Calculated properties

Mg3Ga2Al (Ibam), (010) surface, 14.2 Å film by r²SCAN+SOC (remark: doubtful) -> work function 3.50 eV
MoNiCu2 (P4mm), (110) surface, 5.5 Å film by HSE12s -> work function 4.23 eV
trigonal As1 O6 Sb1 Sr1(11-20) surface (P312), d_slab = 7.7 Å by PBEsol -> electron affinity 4.92 eV
tetragonal Ba3 La1 O4 (I4/mmm) by r²SCAN+D4 -> volume 19.9 Å³/atom
GeSiC (I41md), (110) surface, 7.1 Å film by WC (remark: doubtful: it includes the strain energy of another functional's geometry) -> surface energy 1.20 J/m2
tetragonal Cu1 In2 Mn1 S4 (I-42m), Mn-site Re, 1/4 substitution by r²SCAN -> density of states within about 0.4 eV of the Fermi level 0.287 states/eV per atom, spin polarisation near the Fermi level -9.86 %, net spin moment of the cell 14.26 μB, largest spin moment on one atom 4.357 μB
rhombohedral La1 O2 Y1 (R-3m) by r²SCAN -> volume 20.9 Å³/atom
orthorhombic Bi2 In1 Sb1 Te6(010) surface (Imm2), d_slab = 12.7 Å by BEEF-vdW (remark: doubtful: it includes the strain energy of another functional's geometry) -> surface energy 0.14 J/m2
Sc8Ta (I4/mmm), neutral Sc vacancy (next to 11 Sc and 1 Ta), 27-atom cell by r²SCAN -> mean outward shift of the defect site's first shell of neighbours 0.006 Å, largest shift of a host atom 0.276 Å
triclinic Ag1 Ni1 Sr3 (P-1), neutral B at an interstitial site, 30-atom host supercell by HSE06 -> density of states within about 0.4 eV of the Fermi level 0.619 states/eV per atom
tetragonal Mn5 Mo1 V4(110) surface (P4/mmm), d_slab = 8.1 Å by r²SCAN -> calculated band gap 0.00 eV
Mo2SSeTe2 (Cm) by r²SCAN (remark: doubtful: it includes the strain energy of another functional's geometry) -> energy of formation -0.56 eV/atom
orthorhombic Al2 Ni1 Sc1(001) surface (Cmcm), d_slab = 10.0 Å by r²SCAN+rVV10 -> surface energy 2.26 J/m2
orthorhombic ordered Sn0.75Si0.25O2 (C222) by B1WC -> calculated band gap 3.25 eV
tetragonal Cu1 Hf1 Pd1(110) surface (I4mm), d_slab = 14.3 Å by HSE06 (remark: doubtful) -> density of states within about 0.2 eV of the Fermi level 0.349 states/eV per atom
trigonal Li3 Pr1 Sb2 (P-3m1) by r²SCAN -> density of states within about 0.2 eV of the Fermi level 0.830 states/eV per atom, spin polarisation near the Fermi level 86.80 %, largest spin moment on one atom 2.240 μB
BiTe2Br4 (P-1) by HISS+SOC -> calculated band gap 1.59 eV
hexagonal B8 Mg1 Ta3 (P6/mmm), Mg-site Ag, 1/4 substitution by r²SCAN (remark: doubtful) -> substitution energy 2.69 eV
orthorhombic Ag2 Cu3 Ir1 Ni6 (Immm) by PET-OMat-S (machine-learned potential) -> energy of formation 0.18 eV/atom
rhombohedral ordered AlAs0.4Sb0.6(11-20) surface (R3m), d_slab = 4.2 Å by PBEsol -> calculated smallest direct gap 1.663 eV
orthorhombic Pb5 Se7 Sn2 (Immm), neutral Se vacancy defect (site 3 of 4), 28-site supercell, all Δμ = 0 relative to the elemental phases by MACE-MPA-0 (machine-learned potential) -> defect formation energy 1.87 eV
In3Ga2AlSb6 (P2) by HSE06 -> calculated widest gap near the Fermi level 0.601 eV, calculated gap between filled and empty levels 0.601 eV
rhombohedral Cu1 In1 O3(11-20) surface (R3m), d_slab = 5.1 Å by MACE-MPA-0 (machine-learned potential) -> surface energy 0.83 J/m2
NbRu2Al (Fm-3m), Li substituting for Nb, 25% Li by MN12-SX -> density of states within about 0.4 eV of the Fermi level 0.394 states/eV per atom
rhombohedral Ge4 Sb2 Te7 (R-3m), Te-site Bi (site 4 of 4), 1/28 substitution by HSE06 -> calculated widest gap near the Fermi level 0.521 eV, calculated gap between filled and empty levels 0.000 eV
TaNb5Ir2 (P-4m2), neutral Nb-on-Ir antisite, 32-atom cell by HSE06 -> density of states within about 0.4 eV of the Fermi level 0.490 states/eV per atom
alpha-NiMoO4 (C2/m), W substituting for Mo (site 1 of 2), 1 in 4 by HSE06 -> substitution energy -0.83 eV
orthorhombic Cs2 Pd1 Se2 (Immm) by r²SCAN -> calculated band gap 1.10 eV
monoclinic Mo3 S5 Se1 Ta1 Te2 (Cm) by PET-OMAD-S (machine-learned potential) (remark: doubtful: it includes the strain energy of another functional's geometry) -> energy of mixing from TaMo3Se6Te2 and TaMo3S6Te2 in the Cm structure -7.308 meV/atom
In2S3 (Imm2), (110) surface, 11.2 Å film by HISS -> calculated band gap 3.27 eV; vs observed: bulk In2S3 (I41/amd): band gap 2.1 eV
MnFe2Co2 (P3m1), Ga substituting for Fe (next to 9 Fe and 3 Mn), 25% Ga by rev-vdW-DF2 -> density of states within about 0.4 eV of the Fermi level 1.533 states/eV per atom, spin polarisation near the Fermi level -25.84 %, net spin moment of the cell 18.68 μB, largest spin moment on one atom 2.925 μB
orthorhombic Mo1 Ti3 V2 (Cmmm) by HISS (remark: not the ground state; doubtful) -> density of states within about 0.4 eV of the Fermi level 0.712 states/eV per atom